DFT results

A surface Mo atom (bonded to H and 10 Mo, and to Al of the adsorbate; 0.1 Å above the adsorbate-free surface's top heavy atom) beside reacted AlHMe2 (split into CH3Al (on Mo), H (on Mo) and CH3 (on Mo)) on clean Mo(110) (coverage 0.89 per nm²) was studied in r2SCAN on r2SCAN+rVV10 geometries (remark: other products may be lower), where its Q_Bader of Mo (ground state) equals 0.12 e and its Bader charge on Mo in the core-hole state, including the charge of the hole equals -0.35 e.